Computed values

crystal & case & theory & remark & photon energy at which the O K-edge absorption cross section first reaches 0.25 Mb [eV] & O K-edge XAS centroid (528–548 eV) [eV] & location of the 1st of 3 maxima in the O K-edge absorption cross-section [eV] & energy of the 2nd of 3 peaks in the O K-edge XANES [eV] & O K-edge XAS peak energy E$_{peak}$ (3rd of 3) [eV] \\
\hline
a-InGaZnO$_{4}$ cooled at a rate of 270 × 10¹² K/s & O atom (neighbours Ga at 1.84 Å (which has 4 O), Zn at 2.00 Å (4 O), In at 2.11 Å (5 O)), defect-free, quenched sample 1, 1 eV broadening, energy scale calibrated to ZnO's measured peak & r²SCAN with half a core hole & such values missed their lab check; a learned potential made the glass & 531.63 & 538.91 & 535.5 & 538.6 & 544.8 \\